Compound & Case & Theory & Remark & Electronic reaction energy ΔE$_{r}$ [eV] & Reaction Gibbs energy at 200 °C with all gaseous species at partial pressures of 1 bar [eV] & Reaction Gibbs energy at 300 °C with all gaseous species at partial pressures of 1 bar [eV] & Reaction Gibbs energy at 400 °C with all gaseous species at partial pressures of 1 bar [eV] \\
\hline
reaction Ru(acac)2(CO)2(g) + 18 H2O(g) → Ru(s) + 12 CO2(g) + 25 H2(g) & acac: acetylacetonate & optB88-vdW//rev-vdW-DF2 & this method missed its lab check, putting depositions too far uphill & 8.68 & -5.39 & -7.36 & -9.41 \\
reaction of MoF$_{6}$ gas with 6 Al(CH$_{3}$)$_{3}$ gas to form solid molybdenum, 6 Al(CH$_{3}$)$_{2}$F(g) and 3 C$_{2}$H$_{6}$(g) & - & r2SCAN+rVV10//rev-vdW-DF2 & this method missed its lab check, putting depositions too far uphill & -9.08 & -9.87 & -10.08 & -10.28 \\